Computed values

compound, case, functional, remark, result
clean (100)-oriented TiN surface, "C atom (bonded to 3 H and C) of intact adsorbed acetic acid, coverage 0.86 per nm²", r²SCAN ΔSCF on r²SCAN+rVV10 geometries, "not checked against measurements; the hole is probably overscreened in this small cell; a charge-transfer final state, so the main line may lie higher", "C 1s core-electron binding energy shift (ΔCEBE) from C attached to 3 H and another C in an isolated AcOH molecule, with the adsorbate-free slab's work function added -1.89 eV; C 1s final-state shift vs. C bonded to 3 H and one C in gas-phase AcOH after addition of the adsorbate-free substrate's work function -2.08 eV"
"bare, distorted (100) surface of cubic TaN", "C atom (in CH3; bonded to 3 H, and to Ta of the surface; one of 2 alike) of reacted InMe3 (split into CH3In (on Ta) and 2 × CH3 (on Ta)), coverage 0.65 per nm²", RPBE ΔSCF on r²SCAN+rVV10 geometries, "not checked against measurements; the thin slab distorts; the surface is metastable, as it has a lower form; the slab is probably too thin, so it may be 0.4 eV off; other products may be lower", C 1s binding energy shift with respect to C bound to 3 H and one In in gaseous trimethylindium after addition of the adsorbate-free substrate's work function -2.43 eV
amorphous Al₂O₃ with 7.2 OH groups/nm², "C atom (in C2H2; bonded to H and C, and to O of the surface) of reacted C2H2 (turned into C2H3O (with OH from the slab, on Al)), coverage 0.90 per nm²", HSE06 ΔSCF on r²SCAN+rVV10 geometries, "not checked against measurements; one small patch, and a learned potential made the glass; the surface is metastable, as it has a lower form; other products may be lower", "chemical shift ΔE_b of the C 1s photoelectron line, referred to C attached to H and a second C in gas-phase C₂H₂ -0.36 eV"
OH-terminated α-cristobalite SiO₂(101) bearing 4.9 single Si–OH groups per square nanometer, "C atom (in C2H6GaO3; bonded to 2 H, O and Ga) of the adsorbed product of the step O-GaMe2* + O3 → O-GaMe(CH2-OOOH)* (earlier: GaMe3 binds at O-H and loses Me as CH4), coverage 0.61 per nm²", HSE06 ΔSCF on r²SCAN+rVV10 geometries, not checked against measurements; the product may have lower forms, "E_B(C 1s) − E_B(C 1s, C bonded to 3 H and Ga in gas-phase GaMe3) 1.22 eV"
"Si(100)-(2×1) with two H atoms per dimer, one at each end", "C atom (in C12H30HfN3; bonded to 2 H, N and C; one of 6 alike) of the adsorbed product of the step Si-H* + Hf(NEt2)4 → Si-Hf(NEt2)3* + HNEt2, coverage 0.85 per nm²", r²SCAN ΔSCF on r²SCAN+rVV10 geometries, not checked against measurements; the product may have lower forms, "core-level C 1s binding-energy shift (relative to C bonded to 2 H, N and C in gaseous Hf(NEt2)4) 0.17 eV; initial-state part of the C 1s shift (relative to C bonded to 2 H, N and C in gaseous Hf(NEt2)4) 1.03 eV; final-state (screening) part of the C 1s shift (relative to C bonded to 2 H, N and C in gaseous Hf(NEt2)4) -0.86 eV"
bare Pnma-NiSi(010) (shortest cell edge along b), "C atom (in C4F6, which has no bond to the surface; bonded to 2 F and 2 C; one of 2 alike) of reacted octafluorocyclobutane (split into C4F6 (with no bond to the surface) and 2 × F (on Si)), coverage 0.89 per nm²", r²SCAN ΔSCF on r²SCAN+rVV10 geometries, "not checked against measurements; the thin slab distorts; the surface is metastable, as it has a lower form; other products may be lower; a charge-transfer final state, so the main line may lie higher", "core-level C 1s binding-energy shift (relative to C bonded to 2 F and 2 C in gaseous C4F8, after adding the adsorbate-free surface's work function) -1.85 eV; final-state (screening) part of the C 1s shift (relative to C bonded to 2 F and 2 C in gaseous C4F8, after adding the adsorbate-free surface's work function) -1.73 eV"
amorphous InGaZnO₄ with 6.9 OH groups/nm², "C atom (in C6H18N3Si; bonded to 3 H and N; one of 6 alike) of reacted SiH(NMe2)3 (split into C6H18N3Si (on O) and H (on Ga)), coverage 0.86 per nm²", PBEsol ΔSCF on r²SCAN+rVV10 geometries, "not checked against measurements; one small patch, and a learned potential made the glass; the surface is metastable, as it has a lower form; other products may be lower", ΔE_B(C 1s) relative to gas-phase 3DMAS (C bound to 3 H and N) -0.41 eV
amorphous Si₃N₄ bearing 4.3 NH₂ groups and 4.3 NH groups per square nanometer, "C atom (bonded to 2 H, C and Al; one of 3 alike) of intact adsorbed AlEt3, coverage 0.86 per nm²", r²SCAN ΔSCF on r²SCAN+rVV10 geometries, "not checked against measurements; one small patch, and a learned potential made the glass; the surface is metastable, as it has a lower form", "core-level shift (CLS) of C 1s relative to carbon bonded to 2 H, one C and one Al in the free AlEt3 molecule -2.49 eV; initial-state part of the C 1s shift (relative to C bonded to 2 H, C and Al in gaseous AlEt3) -1.51 eV; final-state (screening) part of the C 1s shift (relative to C bonded to 2 H, C and Al in gaseous AlEt3) -0.98 eV"
clean Mo(110), "C atom (in C5MoO5; bonded to O and Mo, and to 3 Mo of the surface; one of 3 alike) of the adsorbed product of the step Mo(CO)6 → Mo(CO)5* + CO*, coverage 0.89 per nm²", PBEsol ΔSCF on r²SCAN+rVV10 geometries, not checked against measurements; the product may have lower forms, "chemical shift ΔE_b of the C 1s photoelectron line after adding the work function of the surface without adsorbates, taking C attached to O and Mo in gas-phase Mo hexacarbonyl as zero -3.83 eV"
bare Ru(0001), "C atom (in C8H10ORu; bonded to 2 H, C and Ru) of reacted RuCpEt(CO)2 (split into C8H10ORu (on Ru) and CO (on Ru)), coverage 0.99 per nm²", r²SCAN ΔSCF on r²SCAN+rVV10 geometries, not checked against measurements; other products may be lower, "core-level C 1s binding-energy shift (relative to C bonded to 2 H, C and Ru in gaseous RuCpEt(CO)2, after adding the adsorbate-free surface's work function) -1.08 eV; initial-state part of the C 1s shift (relative to C bonded to 2 H, C and Ru in gaseous RuCpEt(CO)2, after adding the adsorbate-free surface's work function) 1.47 eV; final-state (screening) part of the C 1s shift (relative to C bonded to 2 H, C and Ru in gaseous RuCpEt(CO)2, after adding the adsorbate-free surface's work function) -2.55 eV"
"hydroxylated monoclinic ZrO2(-111), with 4.5 bridging OH per nm²", "C atom (in C4H13N2OZr; bonded to 3 H and N; one of 4 alike) of the adsorbed product of the step O-Zr(NMe2)3* + H2O → O-Zr(NMe2)2(OH)* + HNMe2 (earlier: Zr(NMe2)4 binds at O-H and loses NMe2 as HNMe2), coverage 0.75 per nm²", PBEsol ΔSCF on r²SCAN+rVV10 geometries, not checked against measurements; the product may have lower forms, C 1s core-electron binding energy shift (ΔCEBE) from C attached to 3 H and one N in gaseous Zr(N(CH3)2)4 -0.92 eV
clean (101̄0)-oriented AlN surface, "C atom (bonded to H and 2 O, and to N of the surface) of intact adsorbed HCOOH, coverage 1.08 per nm²", HSE06 ΔSCF on r²SCAN+rVV10 geometries, "not checked against measurements; at best metastable, as a reacted form is lower", ΔE_b(C 1s) relative to the C site with bonds to H and 2 O in an isolated HCOOH molecule -3.24 eV
clean (100)-oriented MgO surface, "C atom (bonded to 3 H and In; one of 3 alike) of intact adsorbed InMe3, coverage 0.71 per nm²", HSE06 ΔSCF on r²SCAN+rVV10 geometries, not checked against measurements, ΔE_B(C 1s) relative to gas-phase TMIn (C bound to 3 H and In) -1.39 eV
clean Ta(110), "C atom (in C8H10O2Ru; bonded to 3 C and Ru; one of 2 alike) of the adsorbed product of the step Ru(dmbd)(CO)3 → Ru(dmbd)(CO)2* + CO* (dmbd = 2,3-dimethylbutadiene), coverage 0.81 per nm²", r²SCAN ΔSCF on r²SCAN+rVV10 geometries, "not checked against measurements; the product may have lower forms; a charge-transfer final state, so the main line may lie higher", "core-level C 1s binding-energy shift (relative to C bonded to 3 C and Ru in gaseous Ru(dmbd)(CO)3, after adding the adsorbate-free surface's work function) -1.38 eV; final-state (screening) part of the C 1s shift (relative to C bonded to 3 C and Ru in gaseous Ru(dmbd)(CO)3, after adding the adsorbate-free surface's work function) -2.07 eV"
clean W(110), "C atom (in C8H13Pt; bonded to 3 C and Pt) of reacted Pt(MeCp)Me3 (split into C8H13Pt (on W) and CH3 (on W)), coverage 0.88 per nm²", RPBE ΔSCF on r²SCAN+rVV10 geometries, not checked against measurements; other products may be lower, "core-level C 1s binding-energy shift (relative to C bonded to 3 C and Pt in gaseous Pt(MeCp)Me3, after adding the adsorbate-free surface's work function) -1.26 eV"
bare RuAl(110), "C atom (in C4F3; bonded to 2 C, and to Ru of the surface) of reacted hexafluorobutadiene (split into 3 × F (on Al and Ru) and C4F3 (on Al and Ru)), coverage 1.00 per nm²", r²SCAN ΔSCF on r²SCAN+rVV10 geometries, not checked against measurements; other products may be lower, "core-level C 1s binding-energy shift (relative to C bonded to 2 C and F in gaseous C4F6, after adding the adsorbate-free surface's work function) -5.13 eV; initial-state part of the C 1s shift (relative to C bonded to 2 C and F in gaseous C4F6, after adding the adsorbate-free surface's work function) -1.79 eV; final-state (screening) part of the C 1s shift (relative to C bonded to 2 C and F in gaseous C4F6, after adding the adsorbate-free surface's work function) -3.34 eV"
"Ir(111)-(2×2)-O (θ = 1/4, fcc sites)", "C atom (bonded to 3 H and N; C-N 1.45 Å; one of 2 alike) of intact adsorbed Ta(NMe2)5, coverage 0.98 per nm²", r²SCAN ΔSCF on r²SCAN+rVV10 geometries, "not checked against measurements; at best metastable, as a reacted form is lower", "C 1s CLS vs. C bonded to 3 H and N in gaseous pentakis(dimethylamido)tantalum(V), aligned to the vacuum level by adding the adsorbate-free slab's work function -0.08 eV; initial-state part of the C 1s shift (relative to C bonded to 3 H and N in gaseous Ta(NMe2)5, after adding the adsorbate-free surface's work function) 1.58 eV; final-state (screening) part of the C 1s shift (relative to C bonded to 3 H and N in gaseous Ta(NMe2)5, after adding the adsorbate-free surface's work function) -1.66 eV"
unpassivated germanium (100) in the p(2×2) tilted-dimer structure, "C atom (in C2H6Al; bonded to 3 H and Al; one of 2 alike) of reacted AlMe3 (split into C2H6Al (on Ge) and CH3 (on Ge)), coverage 0.78 per nm²", r²SCAN ΔSCF on r²SCAN+rVV10 geometries, not checked against measurements; other products may be lower, "C 1s core-level shift with respect to C bound to 3 H and Al in gaseous TMA -1.01 eV; C 1s BE shift (initial-state only, vs. C bound to 3 H and Al in Me3Al gas) 0.83 eV; final-state (screening) part of the C 1s shift (relative to C bonded to 3 H and Al in gaseous AlMe3) -1.84 eV"
model 4 of SiO₂ on polar 4H-SiC surfaces, C atom (bonded to 1 C at 1.53 Å and 3 Si at 1.90 to 1.93 Å; 1.2 Å from the defect's centre; 1.3 Å into the 4H-SiC from the interface at the Si face (0001) of 4H-SiC) at a regular C-C bond with added H (charge 0; spin moment 1 μB; 1.0 Å into the 4H-SiC from the interface at the Si face (0001) of 4H-SiC) in a stack, HSE06 ΔSCF, "atoms' shifts narrowly missed their lab check; one small model of the interface; the mean of any spin-split line; the passivant doesn't stay bonded at the defect; the named bond stays whole, and another breaks", ΔE_B(C 1s) relative to the same atom in the defect-free system 0.08 eV
pristine (001) facet of C54-type TiSi₂, "C atom (bonded to H, 2 C and Ru, and to Ti of the surface; C-C 1.49 Å, C-Ru 2.23 Å, C-surface Ti 2.39 Å) of intact adsorbed RuCp2, coverage 0.64 per nm²", r²SCAN ΔSCF on r²SCAN+rVV10 geometries, "not checked against measurements; the thin slab distorts; the surface is metastable, as it has a lower form; partly dissociated, with a bond stretched by over 18%", "ΔBE(C 1s) vs. C bonded to H, 2 C and Ru in RuCp2(g) after adding Φ of the adsorbate-free surface -1.92 eV; initial-state part of the C 1s shift (relative to C bonded to H, 2 C and Ru in gaseous RuCp2, after adding the adsorbate-free surface's work function) 0.33 eV; final-state (screening) part of the C 1s shift (relative to C bonded to H, 2 C and Ru in gaseous RuCp2, after adding the adsorbate-free surface's work function) -2.25 eV"
bare Rh(111), "C atom (in C4H10AlO; bonded to H, O and 2 C) of reacted AlMe2(OiPr) (split into C4H10AlO (on Rh) and CH3 (on Rh)), coverage 1.01 per nm²", RPBE ΔSCF on r²SCAN+rVV10 geometries, not checked against measurements; other products may be lower, "core-level C 1s binding-energy shift (relative to C bonded to H, O and 2 C in gaseous AlMe2(OiPr), after adding the adsorbate-free surface's work function) -0.68 eV"
4H-silicon carbide, "P–H defect pair (P_Si–Hᵢ), 4H polytype, charge 0, on the Si site with 4 C at 1.89 to 1.90 Å, atom: C with 1 P at 1.84 Å and 3 Si at 1.89 to 1.92 Å, 1.8 Å from the defect", HSE06 ΔSCF on r²SCAN geometries, such values missed their lab check, C 1s BE shift referenced to the same crystallographic site in the pristine host 0.54 eV; C 1s core-level shift with respect to the site-averaged pristine bulk value 0.51 eV
"hydroxylated monoclinic HfO2(-111), with 2.3 terminal OH and 2.3 bridging OH per nm²", "C atom (bonded to O and Ru; one of 3 alike) of intact adsorbed tricarbonyl(2,3-dimethylbutadiene)ruthenium, coverage 0.76 per nm²", PBEsol ΔSCF on r²SCAN+rVV10 geometries, "not checked against measurements; less sure, as electrons probably drifted into a level that the hole pulls down", core-level C 1s binding-energy shift (relative to C bonded to O and Ru in gaseous Ru(dmbd)(CO)3) -0.10 eV
clean (110)-oriented NiAl surface, "C atom (bonded to 3 H and N; one of 4 alike) of intact adsorbed SiH2(NMe2)2, coverage 1.08 per nm²", PBEsol ΔSCF on r²SCAN+rVV10 geometries, not checked against measurements; the hole is probably overscreened in this small cell, "core-level C 1s binding-energy shift (relative to C bonded to 3 H and N in gaseous SiH2(NMe2)2, after adding the adsorbate-free surface's work function) -0.33 eV"
clean Co(0001), "C atom (in CH3; bonded to 3 H, and to 3 Co of the surface) of reacted SiMe3Cl (split into C2H6Si (on Co), CH3 (on Co) and Cl (on Co)), coverage 1.19 per nm²", RPBE ΔSCF on r²SCAN+rVV10 geometries, not checked against measurements; other products may be lower, vacuum-referenced C 1s binding-energy shift (work function of the adsorbate-free surface added) vs. C bonded to 3 H and Si in gas-phase trimethylsilyl chloride -1.39 eV